Computed values

| formula | space group | experiment | functional | result |
|---|---|---|---|---|
| potassium copper sulfide KCu3S2 | C2/m | density 4.46 g/cm³ (CsAg3S2 type, X-ray density, X-ray diffraction) | r2SCAN meta-GGA | ρ_calc 4.58 g cm⁻³; decomposition energy ΔEd (compound minus competing phases) 23 meV/atom; atomisation energy per atom 3.65 eV/atom |
| TaSeS | R3m | - | r2SCAN+rVV10 | ρ_calc 7.74 g cm⁻³; decomposition energy ΔEd (compound minus competing phases) 1 meV/atom; electronic density of states at the Fermi level N(EF) 0.52 per eV per atom |
| copper indium iodide Cu3InI6 | P31m | - | r2SCAN+rVV10 | ρ_calc 5.60 g cm⁻³; decomposition energy ΔEd (compound minus competing phases) 33 meV/atom; atomisation energy per atom 2.71 eV/atom |
| CsY3As2S2 | R-3m | - | r2SCAN meta-GGA | ρ_calc 4.71 g cm⁻³; decomposition energy ΔEd (compound minus competing phases) 6 meV/atom; atomisation energy per atom 5.06 eV/atom |
| potassium platinum silicide KPt4Si4 | I4/m | KPt4Si4 (tetragonal, I4/mcm): density 9.34 g/cm³ (directly measured, not X-ray density) | r2SCAN meta-GGA | ρ_calc 9.50 g cm⁻³; atomisation energy per atom 5.44 eV/atom; electronic density of states at the Fermi level N(EF) 0.12 per eV per atom |
| ordered MgSe0.5S0.5 | R-3m | - | r2SCAN meta-GGA | ρ_calc 3.48 g cm⁻³; decomposition energy ΔEd (compound minus competing phases) 19 meV/atom; atomisation energy per atom 3.78 eV/atom |
| MnFe2TcO6 | Pc | - | r2SCAN+U | ρ_calc 5.61 g cm⁻³; decomposition energy ΔEd (compound minus competing phases) 27 meV/atom |
| CsK2Au3Bi2 intermetallic | R-3m | - | r2SCAN+rVV10 | ρ_calc 7.94 g cm⁻³; atomisation energy per atom 2.83 eV/atom |
| copper tantalum oxide CuTaO3 | R-3c | - | r2SCAN meta-GGA | ρ_calc 8.83 g cm⁻³; decomposition energy ΔEd (compound minus competing phases) 81 meV/atom; atomisation energy per atom 6.31 eV/atom |
| lithium erbium yttrium telluride Li2ErYTe4 | R-3m | - | rev-vdW-DF2 | ρ_calc 5.79 g cm⁻³ |
| anti-Th3P4-type Sm4Bi3 | - | - | r2SCAN meta-GGA | ρ_calc 9.32 g cm⁻³; decomposition energy ΔEd (compound minus competing phases) 36 meV/atom; electronic density of states at the Fermi level N(EF) 0.62 per eV per atom |
| ZrNbNi intermetallic | Pnma | - | r2SCAN meta-GGA | ρ_calc 7.80 g cm⁻³; decomposition energy ΔEd (compound minus competing phases) 147 meV/atom; atomisation energy per atom 5.75 eV/atom; electronic density of states at the Fermi level N(EF) 1.21 per eV per atom |
| LaSn intermetallic | Pm-3m | - | DFT (PBE) | ρ_calc 6.84 g cm⁻³; decomposition energy ΔEd (compound minus competing phases) 162 meV/atom; atomisation energy per atom 4.35 eV/atom; electronic density of states at the Fermi level N(EF) 1.55 per eV per atom |
| yttrium magnesium nitride YMg3N3 | R-3m | - | r2SCAN meta-GGA | ρ_calc 3.68 g cm⁻³; decomposition energy ΔEd (compound minus competing phases) 49 meV/atom; atomisation energy per atom 4.54 eV/atom |
| scheelite-type rubidium periodate | - | density 3.918 g/cm³ (tetragonal H0_4) | r2SCAN meta-GGA | ρ_calc 4.02 g cm⁻³; decomposition energy ΔEd (compound minus competing phases) 93 meV/atom; atomisation energy per atom 2.98 eV/atom |
| tantalum niobium sulfide TaNbS | P4/nmm | - | optB86b-vdW | ρ_calc 10.08 g cm⁻³; decomposition energy ΔEd (compound minus competing phases) 0 meV/atom; electronic density of states at the Fermi level N(EF) 0.60 per eV per atom |